First-principles data

## SiMe3Cl adsorbed on bare cubic TaN(100), distorted, molecular adsorption, coverage 0.65 nm⁻²
rev-vdW-DF2 results
remark: the thin slab distorts; the surface is metastable, as it has a lower form; at best metastable, as a reacted form is lower in r2SCAN+rVV10
shortest bond from adsorbate Cl to surface Ta: 2.73 Å

## AlMe2Cl adsorbed on amorphous Ta2O5 with 4.7 OH per nm², coverage 0.79 per nm², intact
r2SCAN+rVV10 results
remark: one small patch, and a learned potential made the glass; the surface is metastable, as it has a lower form
shortest bond from adsorbate Cl to surface Ta: 2.78 Å
shortest bond from adsorbate Al to surface O: 1.83 Å
largest change in Al-Cl bond length on adsorption: 0.162 Å
largest change in Al-C bond length on adsorption: 0.026 Å

## atomic Cl adsorbed on bare TaC(100), coverage 0.78 per nm²
RPBE results
shortest bond from adsorbate Cl to surface Ta: 2.44 Å

## HCl adsorbed on the clean Ta(110) surface, molecular adsorption, coverage 0.81 nm⁻²
rev-vdW-DF2 results
remark: at best metastable, as a reacted form is lower in r2SCAN+rVV10
shortest bond from adsorbate Cl to surface Ta: 2.78 Å